First-principles data

r2SCAN+D3(BJ) gives Ca2CdI2Br4 (C2/m) a volume of 34.1 Å³ per atom.